Simulation summary

PBE0 run on AgFeC2O6 in R-3 (remark: not the ground state) finished: highest spin moment of any atom = 4.123 μ_B
PBE+U run on magnesium nickel oxide (MgNi2O3) in Immm, orthorhombic finished: highest spin moment of any atom = 1.750 μ_B
DFT (LDA) run on cubic perovskite barium ruthenate in Pm-3m, cubic (remark: doubtful) finished: highest spin moment of any atom = 0.109 μ_B
DFT (PBE) run on chromium rhenium boride (Cr3Re2B) in P4132, cubic finished: highest spin moment of any atom = 0.000 μ_B
DFT (PBEsol) run on CoZnSiO4 in Imma, orthorhombic, under biaxial strain of +2% in the (100) plane, other dimensions fixed finished: highest spin moment of any atom = 2.506 μ_B, elastic strain energy = 9.899 meV per atom, mean biaxial stress (tension positive) = 8.072 GPa
DFT (LDA) run on CrTiCN in P4/mmm, tetragonal, uniaxially strained by -3% along [100], zero transverse strain (remark: not the ground state; doubtful) finished: highest spin moment of any atom = 0.918 μ_B, applied uniaxial stress (σ > 0 for tension) = -13.41 GPa
DFT (r2SCAN) run on lithium iron nickel oxide (Li5Fe2Ni3O10) in P-1, triclinic finished: highest spin moment of any atom = 3.400 μ_B
HSEsol run on perovskite rubidium manganese fluoride finished: highest spin moment of any atom = 4.610 μ_B
DFT (r2SCAN) run on titanium chromium manganese oxide (Ti2CrMnO6) in P1, triclinic finished: highest spin moment of any atom = 4.460 μ_B
revPBE run on vanadium niobium oxide (VNbO4) in Imm2, orthorhombic finished: highest spin moment of any atom = 1.615 μ_B
DFT (PBE) run on hafnium iron arsenide (HfFe4As2) in P42/mnm, tetragonal finished: highest spin moment of any atom = 1.750 μ_B
DFT (PBE) run on alpha-TeVO4, uniaxially strained by +4.5% along [100], zero transverse strain finished: highest spin moment of any atom = 0.994 μ_B, elastic strain energy = 6.785 meV per atom, applied uniaxial stress (σ > 0 for tension) = 3.870 GPa
DFT (LDA) run on Co3Ni2Cu3Al8 in Pmm2, at 20 GPa (remark: doubtful: the smearing may have much effect on the result) finished: highest spin moment of any atom = 0.000 μ_B
DFT (r2SCAN) run on Cs3Cr2O2F7 in C2/c, monoclinic finished: highest spin moment of any atom = 2.090 μ_B
DFT (PBE) run on LiCrPBr in P3m1, trigonal, +1.5% biaxial strain parallel to (0001) finished: highest spin moment of any atom = 2.780 μ_B
WC run on rubidium cobalt sulfide (Rb2Co3S4) in Fmmm, orthorhombic finished: highest spin moment of any atom = 0.909 μ_B
DFT (PBE) run on lithium cobalt oxide (LiCo3O6) in C2/m, monoclinic finished: highest spin moment of any atom = 0.536 μ_B
PBE+U run on SnNiC2O6 in R-3, rhombohedral finished: highest spin moment of any atom = 1.810 μ_B
DFT (PBE) run on tantalum vanadium selenide (TaVSe5) in I4mm, tetragonal, under 1 GPa (remark: doubtful) finished: highest spin moment of any atom = 0.000 μ_B
DFT (r2SCAN) run on lutetium manganese bismuth oxide (Lu2Mn2BiO7) in Cmc21, orthorhombic finished: highest spin moment of any atom = 4.130 μ_B
DFT (r2SCAN) run on indium iron oxide (In4Fe2O9) in Pbam, orthorhombic finished: highest spin moment of any atom = 4.080 μ_B
PBE0 run on AgCrP2Se6 in C2, monoclinic finished: highest spin moment of any atom = 3.163 μ_B
vdW-DF run on strontium lanthanum ruthenium oxide (Sr2LaRuO6) in R-3, rhombohedral, under biaxial strain of +3% in the (11-20) plane, other dimensions fixed finished: highest spin moment of any atom = 1.956 μ_B
DFT (r2SCAN) run on cesium strontium vanadium oxide (Cs2SrV4O12) in P4/mmm, tetragonal finished: highest spin moment of any atom = 0.000 μ_B